Simulation summary

With r2SCAN ΔSCF on HSE06 geometries, we obtain for a Si atom (bonded to 3 Si at 2.34 to 2.37 Å; 0.0 Å from the defect's centre; 0.3 Å into the Si from the interface) at a Si dangling bond (backed by three Si, a model of the Pb1 centre) (charge -1; 0.3 Å into the Si from the interface) in a stack of nitrogen-containing SiO2 on the (001) surface of silicon (remark: atoms' shifts narrowly missed their lab check; one small model of the interface; the frozen core made Si's shifts 12% too large in test molecules) a core-level Si 2p binding-energy shift (relative to the mean line inside the Si without the defect) of -1.48 eV.
Calculations on a Si atom (bonded to 1 F at 1.59 Å and 3 C at 1.84 to 1.89 Å; bonded to the added F; 0.4 Å into the 4H-SiC from the interface) at a Si dangling bond (backed by three C) with added F (charge 0; 0.3 Å into the amorphous SiO2 from the interface) in a stack of SiO2-covered 4H-SiC(1-100) with r2SCAN ΔSCF on HSE06 geometries (remark: atoms' shifts narrowly missed their lab check; one small model of the interface; the frozen core made Si's shifts 12% too large in test molecules) yield a core-level Si 2p binding-energy shift (relative to the mean line inside the 4H-SiC without the defect) of 0.65 eV.